Compound  System  Method  Distance from the W atom to its nearest neighbour, O (charge 0) [Å]  Displacement of the W atom from the lattice site (charge 0) [Å]  Distance from the W atom to its nearest neighbour, O (charge -1) [Å]  Displacement of the W atom from the lattice site (charge -1) [Å]  Distance from the W atom to its nearest neighbour, O (charge -3) [Å]  Displacement of the W atom from the lattice site (charge -3) [Å]
ferroelectric orthorhombic zirconium(IV) oxide  point defect W_{Zr}  r2SCAN  2.04  0.06  2.07  0.32  2.03  0.74